Computed values

HSE12s predicts that MgNi₂Al (space group P4/mmm) (+0.75% strain applied along the [110] axis) has a lowest zone-center optical phonon frequency (negative if imaginary) of 159.7 1/cm.

MACE-MPA-0 (machine-learned potential) predicts that Cd₂Cu₅O₇ (space group R3m) has an arithmetic mean of the Voigt and Reuss shear moduli of 14.37 GPa, a Hill-averaged Young's modulus of 41.36 GPa, an elastic constant C11 of 144.6 GPa, an elastic constant C12 of 99.88 GPa, an elastic constant C13 of 87.95 GPa and an elastic constant C33 of 174.1 GPa.

r2SCAN gives vacancy-ordered double perovskite rubidium hexabromostannate ((001) in-plane biaxial strain of +1.5%) a total energy per atom referenced to zero strain of 0.762 meV per atom and an average in-plane normal stress (+ tensile, − compressive) of 0.251 GPa.

r2SCAN predicts that Ge2SnN4 (space group R3m) has a density of 6.882 g/cm³, an average nearest-neighbor distance of 1.979 angstrom, a unit cell dimension a of 5.998 angstrom, a cell length c of 14.87 angstrom and an average distance from the Sn site to its first coordination shell of 2.087 angstrom.

PBEsol gives B4PAs2Sb (space group R3m) (+0.5% biaxial strain in the (11-20) plane) a volume per atom of 14.2 Å^3/atom.

PBEsol gives HfMgAl₂ (space group P4/mmm) a lowest zone-center optical phonon frequency (negative if imaginary) of 196.9 1/cm, an ab-plane electron-phonon resistivity at 300 K of 7.659 uOhm cm, a phonon-limited resistivity along the c axis at 300 K of 6.863 uOhm cm, an electron-phonon coupling parameter of 0.170 and an electron mean free path λ (300 K) of 21.64 nm.

SevenNet-0 (machine-learned potential) gives Y₃Zn₂Ga (space group P4/mmm) a lowest zone-center optical phonon frequency (negative if imaginary) of 59.63 1/cm.

r2SCAN gives BeZn₄S₃Te₂ (space group R3m) a lowest zone-center optical phonon frequency (negative if imaginary) of 35.46 1/cm.

WC gives MoZnAl2 (space group I-4m2) (remark: without LO-TO splitting) a maximum zone-center phonon frequency (no LO-TO splitting) of 366 1/cm.

SevenNet-0 (machine-learned potential) gives CaCu₂SiSe₄ (space group I4̄2m) (remark: doubtful: it relaxed to a cell whose proportions differ from the given one's by over 8%) a lowest zone-center optical phonon frequency (negative if imaginary) of 45.44 1/cm.

PBEsol gives Ca₂Ti₂SnSiO₁₀ (space group C2) ((010) in-plane biaxial strain of +1.5%) a theoretical direct gap E_g,dir of 2.734 eV.

HSE06 predicts that Pb₂Cd₂S₃Se (space group R3̄m) (sheared by +1.2% between the [11̄00] and [0001] axes) has an average nearest-neighbor distance of 2.839 angstrom, a shortest S nearest-neighbour distance of 2.753 angstrom and a longest center-to-vertex distance in the S coordination polyhedron of 2.961 angstrom.